Simulation summary

We ran HSE06 on monoclinic Sn3PbGe8 (space group Cm, no. 8) and found that its density of states within about 0.4 eV of the Fermi level is 0.061 states/eV per atom and its energy of mixing from SnGe2 and PbGe2 in the Imma structure is 7.580 meV/atom.
When orthorhombic silver gallium selenide (space group Amm2, no. 38) is calculated with r2SCAN, the density of states within about 0.4 eV of the Fermi level is 0.215 states/eV per atom.
We ran optB86b-vdW on D019 WIr3 (space group P6_3/mmc, no. 194) and found that its density of states within about 0.4 eV of the Fermi level is 0.583 states/eV per atom.
When cubic ScMnFe4 (space group F-43m, no. 216) is calculated with LDA, the density of states within about 0.4 eV of the Fermi level is 1.251 states/eV per atom, the spin polarisation near the Fermi level is 14.93 % and the largest spin moment on one atom is 3.312 μB.
We ran r2SCAN on GdCo3Pt2 (space group P6/mmm) and found that its density of states within about 0.4 eV of the Fermi level is 0.787 states/eV per atom, its spin polarisation near the Fermi level is -58.94 %, its highest zone-centre vibration of the computed cell is 248.8 cm⁻¹ and its largest spin moment on one atom is 6.923 μB.
In the lab, TbOs2Si2 (I4/mmm) shows an ordered moment of 8.85 μB (for Tb). When TbOs2Si2 (space group I4/mmm) is calculated with PBEsol, the density of states within about 0.4 eV of the Fermi level is 1.524 states/eV per atom and the largest spin moment on one atom is 5.948 μB.
When rhombohedral NbRu2In (space group R-3m, no. 166) (fixed CrRu2In cell) is calculated with LDA, the density of states within about 0.4 eV of the Fermi level is 0.172 states/eV per atom.
When FeIr3 (space group P4/mmm) is calculated with PBEsol+SOC, the density of states within about 0.4 eV of the Fermi level is 1.093 states/eV per atom, the largest spin moment on one atom is 2.245 μB and the largest orbital moment on one atom, in size is 0.104 μB.
When diamond-structure lead (space group Fd-3m, no. 227) is calculated with PBEsol+D3(BJ), the density of states within about 0.4 eV of the Fermi level is 0.306 states/eV per atom.
We ran HLE17 on tetragonal Na2AgPoF (space group P4/mmm, no. 123) and found that its density of states within about 0.4 eV of the Fermi level is 0.050 states/eV per atom.
We ran vdW-DF3-opt1 on hexagonal HfZrTiN3 (space group P-6m2, no. 187) and found that its density of states within about 0.4 eV of the Fermi level is 0.294 states/eV per atom.
We ran HISS on Ca2ZnNi2 (space group C2/m) and found that its density of states within about 0.4 eV of the Fermi level is 0.344 states/eV per atom.
We ran LDA on monoclinic V2MoRuN2 (space group C2, no. 5) and found that its density of states within about 0.4 eV of the Fermi level is 0.680 states/eV per atom.
When Ti5TaN6 (space group P-3m1) is calculated with vdW-DF3-opt1, the density of states within about 0.4 eV of the Fermi level is 0.430 states/eV per atom.
We ran PBEsol on hexagonal ScTi (space group P-6m2, no. 187) (superlattice with a 1 + 1 repeat) and found that its density of states within about 0.4 eV of the Fermi level is 1.409 states/eV per atom, its shear modulus (Hill average) is 48.10 GPa, its Young's modulus (Hill average) is 120.7 GPa, its highest zone-centre vibration of the computed cell is 202.2 cm⁻¹, its Drude plasma energy (mean over directions) is 3.459 eV and its Drude plasma energy (in the basal plane) is 3.453 eV.
When trigonal Mn2NiPt9 (space group P-3m1, no. 164) (+1.6% (0001) biaxial strain) is calculated with AM05, the density of states within about 0.4 eV of the Fermi level is 1.127 states/eV per atom, the spin polarisation near the Fermi level is 0.01 % and the largest spin moment on one atom is 3.679 μB.